DFT results

Calculations on the Pd(100) slab with a single Sc-for-Pd substitution at 1.9 Å depth with BEEF-vdW on rescaled rev-vdW-DF2 geometries (remark: the same calculation in rev-vdW-DF2 missed its lab check on pure metals) yield an E_sub (Sc replacing Pd, solid Sc and Pd as references) of -3.90 eV and a ΔE_seg (this site minus the equivalent site at 3.9 Å depth) of -0.18 eV.
With rev-vdW-DF2, we obtain for the Cu(110) slab with a single Ir-for-Cu substitution at 2.5 Å depth (remark: this method missed its lab check on pure metals) an E_sub (Ir replacing Cu, solid Ir and Cu as references) of 0.48 eV and a ΔE_seg (this site minus the equivalent site at 3.7 Å depth) of 0.25 eV.
Calculations on Pt_Ni in a-Ni55W45 (mean value over the sites sampled) with PBEsol on r2SCAN geometries (remark: not checked against measurements; a learned potential made the glass) yield an E_f of the substitutional defect relative to bulk Pt and bulk Ni of -0.10 eV.
Calculations on Nb on Zr's site in amorphous Ru50Zr50 (mean over sites) with PBEsol on r2SCAN geometries (remark: not checked against measurements; a learned potential made the glass; only 1 site gave a value) yield an E_f of the substitutional defect relative to bulk Nb and bulk Zr of 0.71 eV.
With r2SCAN+rVV10 on rescaled rev-vdW-DF2 geometries, we obtain for I-for-Si substitution at one site 4.5 Å below the Si-terminated hexagonal MoSi2(10-11) surface (remark: the same calculation in rev-vdW-DF2 missed its lab check on pure metals) a formation energy of substitutional I on the Si site relative to HI(g) − 1/2 H2(g) and Si(s) of 4.75 eV.
With DFT-r2SCAN, we obtain for Sb_Ru in a-Ru50Ti50 (mean value over the sites sampled) (remark: not checked against measurements; a learned potential made the glass) an E_f of the substitutional defect relative to bulk Sb and bulk Ru of 0.13 eV.
Calculations on Sb_Zr in a-ZrB2 (mean value over the sites sampled) with PBEsol on r2SCAN geometries (remark: not checked against measurements; a learned potential made the glass) yield an E_f of the substitutional defect relative to bulk Sb and bulk Zr of 3.87 eV.
Calculations on a single substitutional Nb impurity in the surface plane of Ru(10-10) with BEEF-vdW on rescaled rev-vdW-DF2 geometries (remark: the same calculation in rev-vdW-DF2 missed its lab check on pure metals) yield an E_sub (Nb replacing Ru, solid Nb and Ru as references) of -0.97 eV and a ΔE_seg (this site minus the equivalent site at 4.6 Å depth) of -0.34 eV.
Calculations on Ga_Ta in a-Ta50N32O18 (mean value over the sites sampled) with DFT-r2SCAN (remark: not checked against measurements; a learned potential made the glass) yield an E_f of the substitutional defect relative to bulk Ga and bulk Ta of 1.17 eV.
Calculations on a single H_Si substitution 5.1 Å below the Si-terminated (021) surface of C49-TiSi2 (axes a < c < b, H sits at the side of the vacancy, whose formation is included) with RPBE on rescaled rev-vdW-DF2 geometries (remark: the same calculation in rev-vdW-DF2 missed its lab check on pure metals; the real surface would probably be partly covered by its own adatoms) yield a substitutional energy of H in place of Si (H from ½ H2 gas, Si to bulk Si) of 1.91 eV.
Calculations on the Pt(111) slab with a single Rh-for-Pt substitution at 4.6 Å depth with BEEF-vdW on rescaled rev-vdW-DF2 geometries (remark: the same calculation in rev-vdW-DF2 missed its lab check on pure metals) yield an E_sub (Rh replacing Pt, solid Rh and Pt as references) of -0.04 eV.
Calculations on substitutional Ir at the Si site 2.6 Å below the Si/Ti-terminated Ti5Si3(0001) surface with BEEF-vdW on rescaled rev-vdW-DF2 geometries (remark: the same calculation in rev-vdW-DF2 missed its lab check on pure metals; not fully relaxed) yield an E_sub (Ir replacing Si, solid Ir and Si as references) of 0.45 eV.
With RPBE on rescaled rev-vdW-DF2 geometries, we obtain for H substituting for one Si atom at a depth of 1.9 Å in Co/Si-terminated CoSi2(110) (remark: the same calculation in rev-vdW-DF2 missed its lab check on pure metals) a substitutional energy of H in place of Si (H from ½ H2 gas, Si to bulk Si) of 1.73 eV and a ΔE_seg (this site minus the equivalent site at 3.8 Å depth) of -0.27 eV.
Calculations on a single Nb_Si defect 1.5 Å beneath the Si-terminated IrSi(011) surface (axes chosen so that b < a < c) with r2SCAN+rVV10 on rescaled rev-vdW-DF2 geometries (remark: the same calculation in rev-vdW-DF2 missed its lab check on pure metals; a whole plane shifted sideways, so it may depend on the slab's size) yield an E_sub (Nb replacing Si, solid Nb and Si as references) of 1.26 eV.
With rev-vdW-DF2, we obtain for Zr in place of one Ta atom 3.3 Å below the Si-terminated TaSi2(10-12) surface (remark: this method missed its lab check on pure metals) an E_sub (Zr replacing Ta, solid Zr and Ta as references) of -0.18 eV and a ΔE_seg (this site minus the equivalent site at 4.2 Å depth) of -0.05 eV.
With RPBE on rescaled rev-vdW-DF2 geometries, we obtain for Pd on one Ti site 4.2 Å below the TiN(100) surface (remark: the same calculation in rev-vdW-DF2 missed its lab check on pure metals) an E_sub (Pd replacing Ti, solid Pd and Ti as references) of 5.91 eV.
With rev-vdW-DF2, we obtain for Sc in place of one Ni atom 4.3 Å below the Al-terminated NiAl(100) surface (remark: this method missed its lab check on pure metals; the clean slab may be magnetic) an E_sub (Sc from Sc(s), Ni to FM Ni(s)) of 2.08 eV.
Calculations on Rh in place of one Si atom 4.2 Å below the Ru/Si-terminated CsCl-type RuSi(110) surface with rev-vdW-DF2 (remark: this method missed its lab check on pure metals) yield an E_sub (Rh replacing Si, solid Rh and Si as references) of 2.16 eV.
Calculations on a single Sc_Al defect 1.1 Å beneath the Al-terminated Al3Ti(110) surface with RPBE on rescaled rev-vdW-DF2 geometries (remark: the same calculation in rev-vdW-DF2 missed its lab check on pure metals) yield an E_sub (Sc replacing Al, solid Sc and Al as references) of 0.49 eV and a ΔE_seg (this site minus the equivalent site at 4.0 Å depth) of -0.11 eV.
Calculations on Hf_Zr in a-Zr41Si11N48 (mean value over the sites sampled) with PBEsol on r2SCAN geometries (remark: not checked against measurements; a learned potential made the glass) yield an E_f of the substitutional defect relative to bulk Hf and bulk Zr of -0.06 eV.
With r2SCAN+rVV10 on rescaled rev-vdW-DF2 geometries, we obtain for a single substitutional Zr impurity in the surface plane of Al(111) (remark: the same calculation in rev-vdW-DF2 missed its lab check on pure metals) an E_sub (Zr replacing Al, solid Zr and Al as references) of -0.94 eV and a ΔE_seg (this site minus the equivalent site at 4.7 Å depth) of 0.41 eV.
Calculations on Ag on Ni's site in amorphous Ni60Nb40 (mean over sites) with PBEsol on r2SCAN geometries (remark: not checked against measurements; a learned potential made the glass; only 2 sites gave a value) yield an E_f of the substitutional defect relative to bulk Ag and bulk Ni of 1.55 eV.
Calculations on Zr-doped stepped Mo(321) (one dopant atom on the Mo site 4.0 Å below the surface) with r2SCAN+rVV10 on rescaled rev-vdW-DF2 geometries (remark: the same calculation in rev-vdW-DF2 missed its lab check on pure metals) yield an E_sub (Zr replacing Mo, solid Zr and Mo as references) of -0.16 eV.
With rev-vdW-DF2, we obtain for Nb in place of one Co atom 3.0 Å below the Co/Si-terminated CoSi(100) surface (remark: this method missed its lab check on pure metals; the clean slab may be magnetic) an E_sub (Nb from Nb(s), Co to FM Co(s)) of 1.93 eV.